ScPSe2S2 in P-1 was studied in r2SCAN+rVV10, where its mh* (17° from b*) equals 1.0 m0, its effective hole mass 22° away from the [1−1−1] direction equals 3.9 m0 and its effective mass of holes at 21° to the a-axis equals 5.3 m0. KLiSiP2 in C2/m was studied in r2SCAN, where its hole effective mass along the b axis equals 0.29 m0 and its mh* along a equals 1.1 m0. C20H23N3O6S2 in P1 was studied in r2SCAN+rVV10, where its effective mass of holes at 10° to the a-axis equals 0.89 m0 and its effective hole mass along a direction 5 degrees from the crystallographic b axis equals 6.3 m0. Within r2SCAN, CdSe2O5 in C2/c is found to have a m* of holes at 19° from the normal to (001) of 1.7 m0, an effective mass of holes at 19° to the a-axis of 2.3 m0 and a hole effective mass along the b axis of 6.7 m0. Cs4PbCl6 in R-3c was studied in r2SCAN+rVV10, where its mh (∥ ab) equals 8.1 m0 and its hole mass parallel to the c-axis equals 16 m0. Li2CdW2O8 in P-1 was studied in r2SCAN, where its effective hole mass 15° away from the [111] direction equals 0.47 m0, its effective mass of holes at 7° to the a-axis equals 1.5 m0 and its effective hole mass 15° away from the [01−1] direction equals 7.7 m0. Within r2SCAN+U, LiSr3MoO6 in C2/c is found to have an effective mass of holes at 4° to the a-axis of 5.7 m0, a hole effective mass along the b axis of 8.7 m0 and a m* of holes at 4° from the normal to (001) of 22 m0. SrCa7Mn6Al2O20 in P1 was studied in r2SCAN+U, where its effective hole mass along a direction 12 degrees from the crystallographic b axis equals 1.2 m0, its m* of holes at 12° from the normal to (001) equals 3.1 m0 and its hole eff. mass (3° from bc-plane normal) equals 10 m0. Within r2SCAN+rVV10, ZnGa2Te3Se in P1 is found to have a hole effective mass along [110] of 0.26 m0, an effective hole mass 13° away from the [011] direction of 0.52 m0 and an effective hole mass 23° away from the [1−10] direction of 2.1 m0. Within r2SCAN, SrHf(PO4)2 in P-3 is found to have a mh (∥ ab) of 6.0 m0 and a hole mass parallel to the c-axis of 3.4 m0. KTl2Co2F7 in C2 was studied in r2SCAN+U, where its hole effective mass along the b axis equals 23 m0 and its hole mass parallel to the c-axis equals 25 m0. Within r2SCAN+rVV10, C26H10F2N4S2 in P-1 is found to have an effective hole mass 22° away from the [01−1] direction of 1.5 m0 and an effective hole mass 13° away from the [011] direction of 4.3 m0. BaZnAlF7 in P21/c was studied in r2SCAN, where its effective hole mass 24° away from the [101] direction equals 21 m0 and its hole effective mass along the b axis equals 28 m0. Within r2SCAN+rVV10, 3R-TaSe2 in R3m is found to have a mh (∥ ab) of 0.95 m0 and a hole mass parallel to the c-axis of 7.8 m0. C14H17NO2S3 in P-1 was studied in r2SCAN+rVV10, where its effective hole mass along a direction 3 degrees from the crystallographic b axis equals 7.9 m0 and its m* of holes at 4° from the normal to (001) equals 15 m0. Within r2SCAN+rVV10, Li3Tl3CdBr8 in R-3m is found to have a mh (∥ ab) of 2.2 m0 and a hole mass parallel to the c-axis of 0.32 m0. C9H12N2O3 in P-1 was studied in r2SCAN+rVV10, where its effective hole mass 12° away from the [10−1] direction equals 2.5 m0 and its effective hole mass 7° away from the [101] direction equals 15 m0. NaLiThS3 in P21/m was studied in r2SCAN, where its effective hole mass 2° away from the [101] direction equals 0.67 m0, its hole effective mass along the b axis equals 3.7 m0 and its effective hole mass 16° away from the [10−1] direction equals 12 m0. BaCaZnSe3 in Cmcm was studied in r2SCAN+rVV10, where its mh* along a equals 0.54 m0, its hole effective mass along the b axis equals 1.1 m0 and its hole mass parallel to the c-axis equals 1.3 m0. Rb4InI5 in I4 was studied in r2SCAN+rVV10, where its mh (∥ ab) equals 19 m0 and its hole mass parallel to the c-axis equals 0.37 m0. AgScTe2 in P-4m2 was studied in r2SCAN+rVV10, where its mh (∥ ab) equals 0.99 m0 and its hole mass parallel to the c-axis equals 1.4 m0. Within r2SCAN+rVV10, KNaAgP in P21/m is found to have a hole effective mass along the b axis of 0.28 m0, a m* of holes at 16° from the normal to (001) of 1.5 m0 and an effective mass of holes at 16° to the a-axis of 2.8 m0. Within r2SCAN+rVV10, In2Te5 in I4/m is found to have a mh (∥ ab) of 0.34 m0 and a hole mass parallel to the c-axis of 2.9 m0. Dy3CoAlS7 in P63 was studied in r2SCAN, where its mh (∥ ab) equals 11 m0 and its hole mass parallel to the c-axis equals 2.3 m0. CsKPdH4 in I-4m2 was studied in r2SCAN, where its mh (∥ ab) equals 7.6 m0 and its hole mass parallel to the c-axis equals 35 m0. Na4PbGe2S6 in C2 was studied in r2SCAN, where its m* of holes at 11° from the normal to (001) equals 0.55 m0, its hole effective mass along the b axis equals 2.4 m0 and its effective mass of holes at 11° to the a-axis equals 2.6 m0. Within r2SCAN, Ca5P4 in Cmce is found to have a hole mass parallel to the c-axis of 0.45 m0, a hole effective mass along the b axis of 0.68 m0 and a mh* along a of 4.6 m0. CaAl2Cl8 in I41/acd was studied in r2SCAN+rVV10, where its mh (∥ ab) equals 3.7 m0. CsZnNpS3 in Cmcm was studied in r2SCAN+rVV10, where its mh* along a equals 0.34 m0. LaTbS3 in Pnma was studied in r2SCAN, where its mh* along a equals 0.84 m0, its hole effective mass along the b axis equals 1.0 m0 and its hole mass parallel to the c-axis equals 1.3 m0. NaGaOSe in Pmc21 was studied in r2SCAN, where its mh* along a equals 0.60 m0, its hole mass parallel to the c-axis equals 2.3 m0 and its hole effective mass along the b axis equals 2.9 m0. Within r2SCAN, In2AlP3 in I-4m2 is found to have a mh (∥ ab) of 0.42 m0 and a hole mass parallel to the c-axis of 0.55 m0.